Computed values

| compound | space group | system | method | result |
|---|---|---|---|---|
| tetragonal Li4CoH5 | I4/m | face: (0 0 1) | a learned potential, on slabs that it relaxed and DFT didn't | weighted surface energy ⟨γ⟩ from the Wulff construction (slabs optimised with an ML potential, not with DFT) 0.57 J m⁻²; Wulff area fraction of the main facet family from slabs relaxed with a machine-learning potential but not with DFT 49 %; Wulff shape flatness (MLIP-relaxed slabs, no DFT relaxation) 1; elongation of the equilibrium crystal shape from slabs relaxed with a machine-learned potential rather than DFT 1.02; sphericity of the equilibrium crystal shape from slabs relaxed with a machine-learning potential rather than DFT 0.88; area fraction of {001} facets in the Wulff shape (MLIP-relaxed slabs, no DFT relaxation) 17 % |
| rhombohedral ZnIn2SnO6 | R3 | - | a learned potential, on slabs that it relaxed and DFT didn't | weighted surface energy ⟨γ⟩ from the Wulff construction (slabs optimised with an ML potential, not with DFT) 1.56 J m⁻²; Wulff area fraction of the main facet family from slabs relaxed with a machine-learning potential but not with DFT 24 %; Wulff shape flatness (MLIP-relaxed slabs, no DFT relaxation) 1.18; elongation of the equilibrium crystal shape from slabs relaxed with a machine-learned potential rather than DFT 1; sphericity of the equilibrium crystal shape from slabs relaxed with a machine-learning potential rather than DFT 0.957 |
| Gd3MgRu2 | P4/mmm | - | a learned potential, on slabs that it relaxed and DFT didn't | weighted surface energy ⟨γ⟩ from the Wulff construction (slabs optimised with an ML potential, not with DFT) 1.22 J m⁻²; Wulff area fraction of the main facet family from slabs relaxed with a machine-learning potential but not with DFT 34 %; Wulff shape flatness (MLIP-relaxed slabs, no DFT relaxation) 1.64; elongation of the equilibrium crystal shape from slabs relaxed with a machine-learned potential rather than DFT 1; sphericity of the equilibrium crystal shape from slabs relaxed with a machine-learning potential rather than DFT 0.91 |
| orthorhombic Ba2BiInSe5 | Cmc2_1 | - | a learned potential, on slabs that it relaxed and DFT didn't | weighted surface energy ⟨γ⟩ from the Wulff construction (slabs optimised with an ML potential, not with DFT) 0.62 J m⁻²; Wulff area fraction of the main facet family from slabs relaxed with a machine-learning potential but not with DFT 38 %; Wulff shape flatness (MLIP-relaxed slabs, no DFT relaxation) 1.04; elongation of the equilibrium crystal shape from slabs relaxed with a machine-learned potential rather than DFT 1.12; sphericity of the equilibrium crystal shape from slabs relaxed with a machine-learning potential rather than DFT 0.95 |